[DFT-HSE06] m-hafnium oxide, S(O)-Li(i) pair (remark: some electrons of S_O–Li_i(0) may be the host's own; a level of S_O–Li_i may be missing): association energy (neutral pair from neutral constituents, energy cost of separating the pair) = 0.28 eV